DFT results

| Compound | Space group | Case | Functional | Remark | e²qQ/h of ⁴⁷Ti [MHz] | Asymmetry parameter of the electric-field-gradient (EFG) tensor |
|---|---|---|---|---|---|---|
| monoclinic HfO2 | P2_1/c, No. 14 | Ti_Hf–Si_Hf, charge -1, spin 1/2, about C1 symmetry, nucleus: Ti with 7 O at 2.01 to 2.33 Å and 1 Si at 2.83 Å, part of the defect and with the most spin | DFT-HSE06 | not checked against measurements | -49.5 | 0.40 |